Simulation summary

RuO4 adsorbed on a full inhibitor layer of (dimethylamino)dimethyl(octyl)silane (bound by SiMe2(nOct)(NMe2) + H* → SiC10H23* + C2H7N; 2.8 per nm²) on amorphous SiO2 with 4.1 OH per nm² (1.45 nm² cell, gas at 10 Pa) was studied in transition-state theory on rev-vdW-DF2//r2SCAN+rVV10 (remark: not checked against measurements; one patch of a glass that a learned potential made; the slab has a lower form; with estimated vibrations), where its log10(θ) at adsorption-desorption equilibrium for the intact molecule, 250 °C, reactions ignored equals -7.6.
MoO2Cl2 adsorbed on a full inhibitor layer of aniline (bound by aniline → C6H6N* + ½ H2; 4.0 per nm²), less one molecule per cell, on (2×2) oxygen-covered Ru(0001) surface (¼ ML in threefold hcp sites) (at a gas pressure of 10 Pa, in a 1.76 nm² simulation cell) was studied in transition-state theory on r2SCAN+rVV10 (remark: not checked against measurements; with estimated vibrations), where its log10(θ) at adsorption-desorption equilibrium for the intact molecule, 400 °C, reactions ignored equals 0.0.
MoCl5 adsorbed on a full inhibitor layer of 2,2,6,6-tetramethyl-3,5-heptanedione (enol) (bound by Hthd → C11H19O2* + ½ H2; 1.7 per nm²), less one molecule per cell, on clean TiN(100) surface (at a gas pressure of 10 Pa, in a 1.78 nm² simulation cell) was studied in transition-state theory on rev-vdW-DF2//r2SCAN+rVV10 (remark: not checked against measurements; its electronic state is in doubt; with estimated vibrations), where its log10(θ) at adsorption-desorption equilibrium for the intact molecule, 400 °C, reactions ignored equals 0.0.
Within transition-state theory on r2SCAN+rVV10, H2 adsorbed on Si(100)-(2×1), with one H on each dimer atom, carrying the product of Si-H* + Ru(tmm)(CO)3 → Si-Ru(CO)3(tmm·H)* (1.18 nm² cell, gas at 10 Pa) (remark: not checked against measurements; the precursor's own reaction is doubtful) is found to have a log10(θ) at adsorption-desorption equilibrium for the intact molecule, 250 °C, reactions ignored of -7.1.
Dicarbonyl(cyclopentadienyl)cobalt adsorbed on a full inhibitor layer of aniline (bound by aniline → C6H6N* + ½ H2; 2.0 per nm²) on clean (0001) facet of Co (at a gas pressure of 10 Pa, in a 1.47 nm² simulation cell) was studied in transition-state theory on rev-vdW-DF2//r2SCAN+rVV10 (remark: not checked against measurements; the inhibitors move aside, over an unknown barrier; with estimated vibrations), where its log10(θ) at adsorption-desorption equilibrium for the intact molecule, 250 °C, reactions ignored equals -7.2.
Within transition-state theory on optB88-vdW//r2SCAN+rVV10, tetrakis(dimethylamido)hafnium adsorbed on clean TiC(100) surface (at a gas pressure of 10 Pa, in a 1.21 nm² simulation cell) (remark: not checked against measurements) is found to have a log10(θ) at adsorption-desorption equilibrium for the intact molecule, 250 °C, reactions ignored of 0.0.
Methoxo(methyl)bis(methylcyclopentadienyl)hafnium adsorbed on a full inhibitor layer of ethanol (bound by EtOH + OH* → C2H5O* + H2O; 5.9 per nm²), less one molecule per cell, on amorphous HfO2 with 6.7×10¹⁴ OH/cm² (at a gas pressure of 10 Pa, in a 1.19 nm² simulation cell) was studied in transition-state theory on rev-vdW-DF2//r2SCAN+rVV10 (remark: not checked against measurements; one patch of a glass that a learned potential made; with estimated vibrations), where its log10(θ) at adsorption-desorption equilibrium for the intact molecule, 250 °C, reactions ignored equals -8.0.
Within transition-state theory on HSE06-D3(BJ)//r2SCAN+rVV10, H2 adsorbed on a full inhibitor layer of acetic acid (bound by AcOH + OH* → C2H3O2* + H2O; 4.1 per nm²) on amorphous MoO3 with 4.1 OH per nm² (a model of molybdenum's native oxide) (1.46 nm² cell, gas at 10 Pa) (remark: r2SCAN+rVV10 missed its lab check on layers' densities and losses; one patch of a glass that a learned potential made; the reference surface relaxed to a lower form) is found to have a log10(θ) at adsorption-desorption equilibrium for the intact molecule, 250 °C, reactions ignored of -7.6.
Within transition-state theory on r2SCAN+rVV10, H2 adsorbed on wurtzite CoO(0001) with 5.7 bridging OH per nm² (a model of cobalt's native oxide), carrying the product of O-H* + Mo(NtBu)2(NMe2)2 → O-Mo(NtBu)2(NMe2)* + HNMe2 (1.40 nm² cell, gas at 10 Pa) (remark: not checked against measurements; the reference surface relaxed to a lower form) is found to have a log10(θ) at adsorption-desorption equilibrium for the intact molecule, 250 °C, reactions ignored of -7.3.
Tricarbonyl(trimethylenemethane)ruthenium adsorbed on a full inhibitor layer of 2,2,6,6-tetramethyl-3,5-heptanedione (enol) (bound by Hthd → C11H19O2* + ½ H2; 1.3 per nm²) on clean (111) facet of Cu (at a gas pressure of 10 Pa, in a 1.48 nm² simulation cell) was studied in transition-state theory on rev-vdW-DF2//r2SCAN+rVV10 (remark: not checked against measurements; the inhibitors move aside, over an unknown barrier; with estimated vibrations), where its log10(θ) at adsorption-desorption equilibrium for the intact molecule, 250 °C, reactions ignored equals -12.9.
Mo(CO)6 adsorbed on a full inhibitor layer of iodoethane (bound by EtI → C2H5* + I*; 2.6 per nm²), less one molecule per cell, on clean (110) facet of Mo (at a gas pressure of 10 Pa, in a 1.54 nm² simulation cell) was studied in transition-state theory on r2SCAN+rVV10 (remark: not checked against measurements; it binds more strongly between the inhibitors; with estimated vibrations), where its log10(θ) at adsorption-desorption equilibrium for the intact molecule, 250 °C, reactions ignored equals -8.9.
H2 adsorbed on Cu2O(100) with 5.6 bridging OH per nm² (a model of copper's native oxide), carrying the product of CoCp(CO)2 → C7H4CoO2* + H* (by C-H scission) (at a gas pressure of 10 Pa, in a 1.43 nm² simulation cell) was studied in transition-state theory on r2SCAN+rVV10 (remark: not checked against measurements; the precursor's own reaction is doubtful), where its log10(θ) at adsorption-desorption equilibrium for the intact molecule, 250 °C, reactions ignored equals -7.9.
Within transition-state theory on HSE06-D3(BJ)//r2SCAN+rVV10, tetrakis(dimethylamido)hafnium adsorbed on rutile SnO2(110), hydroxylated (terminal OH: 4.7 nm⁻², bridging OH: 4.7 nm⁻²) (at a gas pressure of 10 Pa, in a 1.29 nm² simulation cell) (remark: not checked against measurements; a lower, reacted state exists; an electron probably moves on adsorption; its electronic state is in doubt; sensitive to the slab's thickness) is found to have a log10(θ) at adsorption-desorption equilibrium for the intact molecule, 250 °C, reactions ignored of -8.9.
Bis(cyclopentadienyl)ruthenium adsorbed on wurtzite ZnO(0001) surface hydroxylated with 5.6 OH/nm² at bridging sites (at a gas pressure of 10 Pa, in a 1.08 nm² simulation cell) was studied in transition-state theory on HSE06-D3(BJ)//r2SCAN+rVV10 (remark: not checked against measurements; the polar slab has an unscreened field), where its log10(θ) at adsorption-desorption equilibrium for the intact molecule, 250 °C, reactions ignored equals -4.9.
Within transition-state theory on optB88-vdW//r2SCAN+rVV10, bis(tert-butylimido)bis(dimethylamido)molybdenum adsorbed on a full inhibitor layer of butanethiol (bound by BuSH → C4H9S* + ½ H2; 6.1 per nm²) on clean (110) facet of W (at a gas pressure of 10 Pa, in a 1.48 nm² simulation cell) (remark: not checked against measurements; with estimated vibrations) is found to have a log10(θ) at adsorption-desorption equilibrium for the intact molecule, 250 °C, reactions ignored of -8.8.
Tetrakis(dimethylamido)hafnium adsorbed on a full inhibitor layer of aniline (bound by aniline → aniline*; 0.9 per nm²) on amorphous Al2O3 with 7.2 F per nm² (1.11 nm² cell, gas at 10 Pa) was studied in transition-state theory on r2SCAN+rVV10 (remark: not checked against measurements; one patch of a glass that a learned potential made; the slab has a lower form; with estimated vibrations), where its log10(θ) at adsorption-desorption equilibrium for the intact molecule, 250 °C, reactions ignored equals -2.1.